DFT results

Formula & Symmetry & Theory & Remark & Mixing enthalpy with respect to C2/m Na$_{6}$ZnGa$_{2}$ and C2/m Li$_{6}$ZnGa$_{2}$ [meV per atom] \\
\hline
Na$_{4}$Li$_{2}$ZnGa$_{2}$ & Cm & AM05 & doubtful: it includes the strain energy of another functional's geometry & 37.35 \\